Calculated properties

compound, case, method, remark, result
wurtzite AlN, "pair made of Si incorporated on the Al sublattice and a N interstitial, charge +1, spin 1/2, about Cs symmetry, nucleus: Al with 4 N at 1.87 to 1.89 Å, 4.21 Å from the atom with the most spin, mean of 2 alike", r²SCAN on HSE06 geometries, "the sign means little, as η is near 1", ²⁷Al nuclear quadrupole coupling constant (NQCC) 1.03 MHz
corundum (Al2O3), "Rh incorporated on the Al sublattice, charge -3, spin 1/2, about C1 symmetry, nucleus: Al with 6 O at 1.77 to 2.04 Å, 3.02 Å from the atom with the most spin", HSE06, this charge is never the stable one, ²⁷Al nuclear quadrupole coupling constant (NQCC) -7.13 MHz; η 0.45; integrated spin magnetization in the atom's Voronoi volume 0.001 electrons; atomic s spin population ρs (PAW sphere) 0.001 electrons